DFT results

compound & symmetry & case & theory & remark & magnetic moment [Bohr magnetons per atom] \\
\hline
trigonal Pd$_{4}$CuIn intermetallic & P3m1, #156 & at the lattice parameters of Ag$_{4}$CuIn & HSEsol & - & 0.15 \\
RuAg4 & R-3m & on the lattice of RuPt4 & HISS & doubtful & 0.30 \\
YTiSe & P4/nmm & - & r2SCAN+SOC & - & 0.27 \\
monoclinic copper trifluoride & C2/m, #12 & - & DFT-LDA & - & 0.50 \\
Ba2ScRuO6 & Fm-3m, cubic & - & mBEEF & not the ground state & 0.30 \\
tetragonal CoPtCu intermetallic & P4/nmm, #129 & - & HSE06 hybrid DFT & - & 0.76 \\
tetragonal MoFe$_{4}$ intermetallic & I4/m, #87 & - & optPBE-vdW & - & 1.66 \\
monoclinic LaErIr$_{2}$Al intermetallic & C2, #5 & - & DFT (PBEsol) & - & 0.52 \\
hexagonal MnMoN$_{2}$ (manganese molybdenum nitride) & P6$_{3}$/mmc, #194 & - & DFT (PBEsol) & not the ground state & 0.73 \\
cubic Sr$_{2}$ZrFeO$_{6}$ (strontium zirconium iron oxide) & Fm-3m, #225 & - & vdW-DF & - & 0.20 \\
cubic CrCu$_{3}$ intermetallic & Fm-3m, #225 & - & rSCAN & not the ground state & 0.96 \\
cubic ZrTiFe$_{4}$ intermetallic & F-43m, #216 & - & r2SCAN meta-GGA & doubtful & 1.16 \\
Mn3AuN & P-4m2, tetragonal & - & optB88-vdW & - & 0.00 \\
monoclinic Ni$_{5}$Ge (nickel germanide) & C2/m, #12 & - & DFT (PBEsol) & - & 0.10 \\
MnZnGa & P4/nmm & - & DFT-LDA & - & 0.79 \\
ScMnPb & P63/mmc & - & HSE06 hybrid DFT & - & 1.51 \\
monoclinic GdSiO & C2/m, #12 & +2% [11-20] uniaxial strain & SCAN+rVV10 & - & 0.00 \\
tetragonal CoNi$_{2}$Ga intermetallic & P4/mmm, #123 & - & SCAN+rVV10 & - & 0.53 \\
CoMn3B2 & Fmm2 & on the lattice of PdMn3B2 & r2SCAN+rVV10 & - & 1.84 \\
tetragonal CrRh$_{2}$Sn intermetallic & I4/mmm, #139 & +2% [110] uniaxial strain & optB86b-vdW & - & 0.00 \\
orthorhombic K$_{2}$VBr$_{3}$F & Immm, #71 & - & r2SCAN+D3(BJ)-ATM & not the ground state & 0.43 \\
tetragonal CaFe$_{2}$Al$_{3}$ intermetallic & P4/mmm, #123 & - & DFT (PBEsol) & doubtful: it relaxed to a cell whose proportions differ from the given one's by over 8% & 0.18 \\
monoclinic CoPtCu$_{10}$ intermetallic & C2/m, #12 & P = 6 GPa & PBEsol+SOC & - & 0.10 \\
rhombohedral CuPtF$_{6}$ (copper platinum fluoride) & R-3, #148 & +2% [0001] uniaxial strain & LDA+SOC & - & 0.12 \\
tetragonal ZrRu$_{2}$N$_{3}$ (zirconium ruthenium nitride) & P4/mmm, #123 & - & r2SCAN+rVV10 & - & 0.30 \\
W2CrSi2C5 & P3m1 & on the lattice of W2HfSi2C5 & rSCAN & - & 0.20 \\
rhombohedral MgVCl$_{6}$ (magnesium vanadium chloride) & R-3, #148 & at the lattice parameters of MgCrCl$_{6}$ & HSE06 hybrid DFT & - & 0.12 \\
cubic TiPdCoGa intermetallic & F-43m, #216 & - & HSE06 hybrid DFT & - & 0.48 \\
rhombohedral ZrTiFeAl$_{3}$ intermetallic & R3m, #160 & - & WC & - & 0.25 \\
rhombohedral barium hexafluoroiridate(IV) & R-3m, #166 & -1.5% isotropic strain within the (11-20) plane & AM05+SOC & - & 0.05 \\
MnAl & Pm-3m & +1.6% biaxial strain in the (110) plane & optPBE-vdW & - & 0.93 \\
trigonal MnNi$_{3}$Ga$_{2}$ intermetallic & P-3m1, #164 & - & PBEsol+SOC & - & 0.65 \\